Calculated properties

Sc5Pt4Sn (P4/mmm); r2SCAN meta-GGA; CIE L*: 76; redness (a*): 4; CIELAB yellow-blue coordinate b*: 15; CIE 1976 a,b chroma: 16
Ni3Sn-type Mg0.75Cd0.25; r2SCAN meta-GGA; CIE L*: 94; redness (a*): -1; CIELAB yellow-blue coordinate b*: -1; CIE 1976 a,b chroma: 1
Al3Ag2 (P-1); r2SCAN meta-GGA; CIE L*: 91; redness (a*): 1; CIELAB yellow-blue coordinate b*: 3; CIE 1976 a,b chroma: 3
Al7Ga4Zn (P-3m1); r2SCAN meta-GGA; CIE L*: 97; redness (a*): 0.00; CIELAB yellow-blue coordinate b*: 0.00; CIE 1976 a,b chroma: 1